[MACE-MPA-0 (machine-learned potential)] famatinite-type Ga₃AlAs₄, +3% uniaxial strain along [100], other dimensions held: lowest Γ-point phonon frequency excluding acoustic modes (imaginary reported as negative) = 86.00 cm⁻¹
[PBEsol] AuBSi (P6₃/mmc, #194): lowest Γ-point phonon frequency excluding acoustic modes (imaginary reported as negative) = -161.7 cm⁻¹
[PET-OMAD-S (machine-learned potential)] Hg₂InVAs₄ (I-4, #82): lowest Γ-point phonon frequency excluding acoustic modes (imaginary reported as negative) = 26.48 cm⁻¹
[SevenNet-0 (machine-learned potential)] Mg2ZrGeO6 (R3): lowest Γ-point phonon frequency excluding acoustic modes (imaginary reported as negative) = 156.9 cm⁻¹
[SevenNet-l3i5 (machine-learned potential)] LiAgCl2 (R-3m), +1.6% uniaxial strain along [1-100], other dimensions held: lowest Γ-point phonon frequency excluding acoustic modes (imaginary reported as negative) = 59.35 cm⁻¹
[PBE] rock-salt MgSe (Fm-3m, #225), +0.75% uniaxial strain along [110]: lowest Γ-point phonon frequency excluding acoustic modes (imaginary reported as negative) = 166.5 cm⁻¹, relative permittivity ε_r (electronic contribution, averaged over directions) = 6.624, static refractive index n(0) averaged over directions = 2.574; vs measured: unstrained MgSe (rock salt, Fm-3m): refractive index 2.44 (at 589 nm); unstrained MgSe (rock-salt, Fm-3m): electronic permittivity 5.95
[vdW-DF2] BaAlSn (P-6m2, #187), on the lattice of BaAlGe: lowest Γ-point phonon frequency excluding acoustic modes (imaginary reported as negative) = -104.8 cm⁻¹
[PBEsol] MgZn (P-6m2), +0.75% biaxial strain in the (0001) plane: lowest Γ-point phonon frequency excluding acoustic modes (imaginary reported as negative) = 154.7 cm⁻¹